Calculated properties

ωB97M-V/SMD//B3LYP-D4 gives the first transition state in the aqueous oxidation of the Si-As bond of SiF3-AsH2 (a cluster model of arsenic-doped silicon) by H2O2 (3 further explicit waters, etchant at 1 mol/L, multistep oxidation; at this point: Si-O forms and H transfer) a Si–As(leaving group) Wiberg bond index of 0.94, a q_IAO(central Si) of 1.69 e, a partial charge on the leaving arsenic from intrinsic atomic orbital analysis of -0.08 e and a WBI(Si–O, forming) of 0.35.
r2SCAN-D4//ωB97X-D3(BJ) gives the gas-phase ion-pair formation e⁻ + SeCl(NiPr2) → Se(NiPr2)⁺ + Cl⁻ + e⁻ (remark: not checked against measurements) a thermochemical threshold Eth(0 K) of 6.26 eV.
B3LYP-D4/C-PCM gives TS1 (Cd(OH)(H2O)2-SeH + HBr, Cd–Se cleavage, CdSe cluster model, aq.) (3 further explicit waters, etchant at 1 mol/L, its parts already together, a path on which the metal first binds the new group; at this point: Cd-Br forms) a Cd–Se distance to the leaving group of 2.598 angstrom, a modulus of the imaginary frequency ωi of 52 cm^-1, an interatomic distance r(Cd-Br) for the developing bond of 3.208 angstrom and an angle between the incoming and leaving groups at the reaction center of 177 deg.
RPBE ΔSCF on r2SCAN+rVV10 geometries gives a Cl atom (bonded to P; one of 3 alike) of intact adsorbed POCl3 on bare (111)-oriented copper surface (θ = 1.14 nm⁻²) (remark: not checked against measurements; at best metastable, as a reacted form is lower) a Cl 2p3/2 binding energy shift relative to Cl bonded to P in gas-phase POCl3 (work function of the adsorbate-free surface added) of -2.14 eV.
harmonic transition-state theory on RPBE//rev-vdW-DF2 predicts that the reaction NiCl2* → NiCl* + Cl* on Ni-terminated δ-Ni2Si(100) (axes b < a < c) precovered with 7.6 CH3 per nm² (1.05 nm² cell) (remark: the saddle has no imaginary mode on a rigid slab; the layer rearranges into a higher form than its reference, and a lower one may exist; the search may have missed a lower arrangement of the layer) has a log10 of the reactive sticking coefficient at 300 °C, neglecting site blocking by the layer of -11.5.
binary-encounter-Bethe (BEB) theory on G0W0 levels//ωB97X-D3(BJ) gives gaseous AsHF (name: fluorohydridoarsenic) (remark: not checked against measurements) an electron impact energy at maximum σ_ion of 76 eV.
HSE06 ΔSCF gives an O atom (bonded to 3 Al at 1.78 to 1.95 Å; 2.8 Å from the defect's centre; 2.8 Å into the amorphous Al2O3 from the interface) at an O vacancy (charge 0; 4.2 Å into the amorphous Al2O3 from the interface) in a stack of amorphous ZrO2 on amorphous Al2O3 (remark: atoms' shifts narrowly missed their lab check; one small model of the interface) an O 1s binding energy shift with respect to the same atom without the defect of 0.04 eV.
HSE06 predicts that an O vacancy near the interface of ZrO2/SiO2 on Si(001) (1.7 Å into the amorphous SiO2 from interface 3, the second interface of SiO2 with ZrO2, at a site bonded to 2 Si) (remark: one site in one model; includes a wider rearrangement of the stack; not converged with the cell's size; this method missed its lab check; includes rebonding) has a ΔQ (+2/0) of 25.7 amu^½ Å.
LC-ωPBE-D3(BJ)/SMD//B3LYP-D4 gives the aqueous cleavage of the Si-O bond of Si(OH)3-OB(OH)3⁻ (a cluster model of borosilicate glass) by HO2⁻ (keeping its O-O bond) (associative pathway, 3 additional explicit waters, etchant concentration 1 mol/L) (remark: this method missed its lab check; continuum solvation is poor at so high a charge) a reactant-complex free energy at 25 °C, referenced to the free reactants of 4.2 kJ mol⁻¹, a ΔG of TS1 for Si-O bond formation at 25 °C with respect to the separate reactants of 44.1 kJ mol⁻¹, a ΔG(INT) vs. separated reactants (adduct, 25 °C) of 31.3 kJ mol⁻¹, a G(TS2) − ΣG(isolated reactants) for Si–O bond breaking with 2 H transfers at 25 °C of 66.7 kJ mol⁻¹ and a Gibbs free energy of the product complex relative to the separated reactants at 25 °C of 21.1 kJ mol⁻¹.
HSE06 gives an N vacancy plus H close to the interface between Al2O3 and the (0001) face of GaN (at a depth of 4.1 Å in GaN, measured from interface 1 between its Ga face (0001) and Al2O3) (remark: one site in one model; the passivant doesn't stay bonded at the defect; not checked against measurements) an Eb,H (positive if bound) w.r.t. interstitial H 5.1 Å into GaN at EF = EV(GaN) of -0.27 eV and a hydrogen binding energy (> 0 if bound) relative to the interstitial 5.1 Å within GaN, EF at mid-gap of GaN of 0.70 eV.
r²SCAN gives Bi migration by the vacancy mechanism in NbN (space group P-6m2) (on N's site, paired with a vacancy of N, rich limits set by the pure elements or spontaneous vacancies, ignoring other compounds) (remark: this method missed its lab check; an upper bound; diffusion in real samples may be far faster) a diffusion activation energy at the equilibrium vacancy concentration under Nb-rich conditions of 5.65 eV and a diffusion activation energy at the equilibrium vacancy concentration under N-rich conditions of 8.31 eV.
r²SCAN gives the Pt-O pair (Pt on Ni's site and O off-centre on a vacant Ni site) in orthorhombic NiSi (space group Pnma, no. 62) (MnP prototype, 96-site cell, pair distance d = 3.63 Å vs 2.69 Å between their ideal sites, no host neighbors in common, O 3-fold coordinated by Si) a closest O-Si contact of 1.74 angstrom and an off-center displacement of O of 1.14 angstrom.
HSE06 predicts that F on O's site next to La on Hf's site in HfZrO4 (space group Pc) (polar orthorhombic phase, Hf and Zr in alternate (001) planes, charge -1, spin 1/2, on the O site with 1 Hf and 2 Zr at a mean 2.11 Å, about C1 symmetry, nucleus: Zr with 6 O at 2.10 to 2.40 Å and 1 F at 2.16 Å, with the most spin) (remark: not checked against measurements) has a quadrupolar coupling constant of ⁹¹Zr of 23.9 MHz and a η_EFG of 0.25.
HISS + one-dimensional multiphonon theory with HSE06 coupling gives a V_In-Zn_In pair in bixbyite In2O3 (space group Ia-3, no. 206) (6-fold O-coordinated In site (mean distance 2.18 Å) and 6-fold O-coordinated In site (mean distance 2.19 Å), total magnetic moment 4 μB for q = +2 and 3 μB for q = +1) (remark: the same atoms are lower as another defect; the spin is unsure; the host also self-traps holes; other routes probably dominate; the repulsion is overstated; such values missed their lab check badly, and real capture can be far faster) a direct multiphonon hole capture cross-section at 300 K, charge state +1 of 1.7e-21 cm².
HSE06 gives an O atom (bonded to 4 Hf at 2.06 to 2.26 Å; 2.6 Å from the defect's centre; 2.4 Å into the monoclinic HfO2 from the interface) at an O vacancy (charge -2; 3.5 Å into the monoclinic HfO2 from the interface) in a stack of m-HfO2(001) on a-SiO2 (remark: one small model of the interface) a ground-state O partial charge from intrinsic atomic orbitals of -0.76 e.
HSE06 gives C_i defect near the interface of nitrided SiO2 on the (11-20) face of 4H-SiC (0.9 Å into the 4H-SiC from interface 2, bonded to 1 O at charge +2, bonded to 1 N + 3 Si at charge -2) (remark: one site in one model; not converged with the cell's size; its depth differs with its charge; this method missed its lab check; includes rebonding) a vertical (+2 → +1) level relative to the valence band maximum of 4H-SiC of 3.11 eV, a Franck-Condon shift in the final state of the +2 → +1 charge transition of 2.69 eV and a ΔQ (+2/+1) of 20.3 amu^½ Å.
r²SCAN predicts that Cl trapped at a vacancy of B in NbB2 (space group P6/mmm) (Cl next to 1 B) (remark: the real crystal is probably full of vacancies, unlike this ideal one) has a lowest of the three local vibrational mode energies of Cl (host atoms fixed) of 27 meV, a second-lowest of the three local vibrational mode energies of Cl (host atoms fixed) of 29 meV and a highest vibrational mode energy ħω of Cl (host atoms fixed) of 53 meV.
RPBE on r2SCAN geometries gives one impact of a neutral 25 eV Ar atom on Si(100)-(2×1) dimer rows capped with one Cl per dimer atom, 3.4 Cl per nm² swapped for F (θ = 0°, impact point 0.1 Å from the uppermost Si atom, impact parameter 0.58 Å to an F at +1.5 Å and 0.10 Å to an Si at 0 Å relative to the top, Ts = 0 K) (remark: not checked against measurements; one trajectory, not a mean) a reaction energy for initial slab + free projectile → relaxed slab + outgoing species at rest of 3.34 eV.
LC-ωPBE-D3(BJ)/SMD//B3LYP-D4 predicts that the aqueous cleavage of the Ge-Si bond of Ge(OH)2-Si on an edge of a ten-atom cage cut from silicon and capped with H, as on a (100) face, with Si elsewhere (a cluster model of SiGe) by F⁻ (associative pathway, 3 additional explicit waters, etchant concentration 1 mol/L) (remark: this method missed its lab check) has a reactant-complex free energy at 25 °C, referenced to the free reactants of 23.4 kJ mol⁻¹, a ΔG of TS1 for Ge-F bond formation at 25 °C with respect to the separate reactants of 54.3 kJ mol⁻¹, a G(first intermediate, adduct) − G(separated reactants) at 25 °C of 40.9 kJ mol⁻¹, a Gibbs energy of the 2nd intermediate with respect to the infinitely separated reactants at 25 °C (bond ruptured, new group attached to the centre) of 120.0 kJ mol⁻¹, a ΔG(separated reactants → H-transfer TS3) at 25 °C of 136.7 kJ mol⁻¹ and a Gibbs free energy of the product complex relative to the separated reactants at 25 °C of 59.5 kJ mol⁻¹.
ωB97M-V//r2SCAN+rVV10 gives the etch step H(g) → H (on its neighbour C), with the surface's C-C parted (the first reaction of H• near the C-C back bond of (*C)2(*CF)CF) on 2×1 dimer-reconstructed diamond(100) surface, one F per dimer atom (1.01 nm² slab cell) (remark: r2SCAN+rVV10 missed its lab check on barriers; a higher saddle may lie on the way; another bond may react more easily; semilocal DFT tends to lower or remove radicals' barriers) an activation energy Ea, referenced to the adsorbed state of 1.77 eV, an energy of the TS referenced to the separated reactants of 1.77 eV and an activation energy of the reverse reaction of 1.05 eV.
r²SCAN predicts that H interstitial in amorphous Sn-Zn-O (Sn:Zn = 1:1) (q = -1, d(H–Sn) = 1.79 Å, d(H–Zn) = 1.91 Å, d_min(H···O) = 2.44 Å) (remark: a learned potential made the glass; this method's wavenumbers just missed their lab check) has a highest harmonic vibrational frequency of H of 1661 cm^-1 and a QTAIM charge of H of -0.44 e.
r²SCAN gives m-Hf0.5Zr0.5O2 (space group P21/c) with substitutional Al at 6.25% and Gd at 6.25% of cation sites plus charge-compensating vacancies at 3.12% of O sites (fully relaxed Hf14Zr14Al2Gd2O62 supercell, one special quasi-random structure) (remark: not checked against measurements; a more distorted form of the stress-free monoclinic phase is lower) an energy relative to the polar o-phase (Pca2_1) of -36.9 meV per formula unit.
r2SCAN ΔSCF on r2SCAN+rVV10 geometries predicts that a C atom (bonded to H and 2 N; C-N 1.33 to 1.35 Å) of intact adsorbed 1,2,4-triazole on hydroxylated (-111) surface of monoclinic ZrO2 with 4.5 bridging OH groups per nm² (θ = 0.75 nm⁻²) (remark: its lab check passed, but had no case like this) has an EB(C 1s) (adsorbate-free surface E_vac = 0, calibrated to one experimental line) of 291.32 eV.
binary-encounter-Bethe (BEB) theory on G0W0 levels//ωB97X-D3(BJ) gives gaseous FeCp (name: (cyclopentadienyl)iron) (remark: not checked against measurements; a ground state's spin is unsure) a total electron-impact ionization cross section Q_ion(50 eV) of 14.8 Å², a total electron-impact ionization cross section Q_ion(70 eV) of 15.6 Å², a total electron-impact ionization cross section Q_ion(100 eV) of 15.2 Å², a total electron-impact ionization cross section Q_ion(200 eV) of 12.4 Å², a total electron-impact ionization cross section Q_ion(500 eV) of 7.58 Å² and a total electron-impact ionization cross section Q_ion(1000 eV) of 4.68 Å².